* PtNb2Se6 [C2/m], neutral Se vacancy (site 3 of 3), supercell of 27 atoms: r2SCAN+D3(BJ) average nearest-neighbor outward relaxation at the defect site 0.149 angstrom, maximum host-atom displacement 0.260 angstrom
* VSnS4 [Imma], neutral Sn vacancy, supercell of 36 atoms: DFT-r2SCAN average nearest-neighbor outward relaxation at the defect site 0.007 angstrom, maximum host-atom displacement 0.245 angstrom
* AuGa2Se4 [P-42m], neutral Ga-on-Au antisite defect, supercell of 28 atoms: DFT-r2SCAN average nearest-neighbor outward relaxation at the defect site -0.122 angstrom, maximum host-atom displacement 0.172 angstrom
* Cd3Zn2S4Te [Imm2], neutral Te-on-Zn antisite (next to 4 S), 30-atom cell: DFT-r2SCAN average nearest-neighbor outward relaxation at the defect site 0.350 angstrom, maximum host-atom displacement 0.475 angstrom